Calculated properties

* monoclinic CoPd₄Pt (C2/m): r2SCAN local magnetic moment on Co 2.37 μ_B, local magnetic moment on Pt 0.40 μ_B
* orthorhombic EuGe (Cmcm): r2SCAN local magnetic moment on Eu 6.84 μ_B, local magnetic moment on Ge -0.04 μ_B
* orthorhombic Ti₂NbMn₂ (Cmcm): r2SCAN local magnetic moment on Nb -0.14 μ_B
* tetragonal Ti₄FeCo₃ (P4/mmm): r2SCAN local magnetic moment on Ti -0.42 μ_B, local magnetic moment on Fe 1.49 μ_B
* double perovskite Ca₂NiOsO₆: r2SCAN+U local magnetic moment on Ni 1.65 μ_B, local magnetic moment on Os -0.85 μ_B
* Co5Ni (Amm2): r2SCAN local magnetic moment on Ni 0.78 μ_B
* orthorhombic CoNi₂Zn₃ (Cmmm): r2SCAN local magnetic moment on Co 1.60 μ_B
* monoclinic Ca₃Pu₂TaN₆ (C2/m): r2SCAN local magnetic moment on Pu 3.93 μ_B, local magnetic moment on Ta 0.08 μ_B
* monoclinic Fe₂Ni₈Rh (C2/m): r2SCAN local magnetic moment on Fe 3.15 μ_B, local magnetic moment on Rh 0.70 μ_B
* rhombohedral RbNpF₆ (R3̄): r2SCAN local magnetic moment on Np 1.77 μ_B
* monoclinic SrGa₂UCl₈ (P2/m): r2SCAN+rVV10 local magnetic moment on U 1.85 μ_B
* monoclinic K₂Ce₂HfS₆ (C2/m): r2SCAN+rVV10 local magnetic moment on Ce 0.99 μ_B
* rhombohedral Sr₂PdPuO₆ (R3̄): r2SCAN local magnetic moment on Pd 0.19 μ_B, local magnetic moment on Pu 3.33 μ_B
* monoclinic NiFeCl₆ (C2/m): r2SCAN+U+rVV10 local magnetic moment on Ni -1.65 μ_B, local magnetic moment on Fe 4.03 μ_B
* monoclinic MgCo₂Mn₄O₁₂ (C2): r2SCAN+U+rVV10 local magnetic moment on Co 0.05 μ_B
* orthorhombic MnFeP₂ (Pmn2₁): r2SCAN local magnetic moment on Mn 2.34 μ_B, local magnetic moment on Fe -1.33 μ_B
* rhombohedral Na₄LiPa₃S₈ (R3̄m): r2SCAN local magnetic moment on Pa 1.03 μ_B
* cubic Nb₆PdGa (Pm3̄): r2SCAN local magnetic moment on Nb 0.15 μ_B, local magnetic moment on Pd 0.15 μ_B
* K6EuI8 (Fm-3m): r2SCAN+rVV10 local magnetic moment on Eu 6.94 μ_B
* Co4NiPt (P6/mmm): r2SCAN local magnetic moment on Co 2.10 μ_B, local magnetic moment on Ni 0.84 μ_B, local magnetic moment on Pt 0.38 μ_B
* KLiPa2Se5 (I4/mcm): r2SCAN+rVV10 local magnetic moment on Pa 0.86 μ_B
* monoclinic Y₄Sn₂Ge (C2/m): r2SCAN local magnetic moment on Sn -0.03 μ_B, local magnetic moment on Ge -0.06 μ_B
* monoclinic FePt₂ (C2/m): r2SCAN local magnetic moment on Fe 3.41 μ_B
* Ba2Sr3Ag2 (C2/m): r2SCAN local magnetic moment on Ba 0.04 μ_B
* Na2CaWF8 (Pmmm): r2SCAN+U local magnetic moment on W 1.04 μ_B
* monoclinic Ca₂NpMoO₆ (P2₁/c): r2SCAN+U local magnetic moment on Np 2.00 μ_B, local magnetic moment on Mo 1.67 μ_B
* triclinic MgVP₂O₇ (P1̄): r2SCAN+U local magnetic moment on V 2.22 μ_B
* orthorhombic CoRh₆Pt₅ (Immm): r2SCAN local magnetic moment on Co 2.35 μ_B
* monoclinic Y₄RhIr (C2/c): r2SCAN local magnetic moment on Rh -0.04 μ_B
* HfTa2Te6 (C2/m): r2SCAN+rVV10 local magnetic moment on Ta 0.19 μ_B
* triclinic C₁₈H₂₀CuN₆O₁₀ (P1̄): r2SCAN+rVV10 local magnetic moment on Cu 0.66 μ_B
* monoclinic Ba₄UN₄ (C2/m): r2SCAN+rVV10 local magnetic moment on U 0.05 μ_B